DFT results

Within PBE+U, MnZnOS (P3m1, No. 156) (-0.75% [0001] uniaxial strain) is found to have a largest local magnetic moment (spin contribution) of 4.512 Bohr magnetons.

Within DFT (PBEsol), Pb2BiVO6 (P4/mmm, No. 123) (remark: not the ground state; doubtful) is found to have a largest local magnetic moment (spin contribution) of 0.699 Bohr magnetons.

Cs2NiAs2 (Cmcm, No. 63) was studied in DFT (PBE), where its largest local magnetic moment (spin contribution) equals 0.000 Bohr magnetons.

Within PBE+U, Ca2MgCr2O7 (Cmc21, No. 36) is found to have a largest local magnetic moment (spin contribution) of 2.130 Bohr magnetons.

Within DFT (PBEsol), VP2O7 (P21/c) (-2.4% biaxial strain in the (001) plane) is found to have a largest local magnetic moment (spin contribution) of 0.802 Bohr magnetons, a strain energy per atom of 5.775 meV atom⁻¹ and a mean in-plane normal stress in the tension-positive convention of -2.769 GPa.

Within PBE+U, BiWVO6 (C2/m) is found to have a largest local magnetic moment (spin contribution) of 1.940 Bohr magnetons.

Li2Mn3TaO8 (R-3m, No. 166) was studied in r2SCAN meta-GGA, where its largest local magnetic moment (spin contribution) equals 3.750 Bohr magnetons.

Within DFT-LDA, MgCr2Te4 (Fd-3m) (at 5 GPa) is found to have a largest local magnetic moment (spin contribution) of 2.817 Bohr magnetons.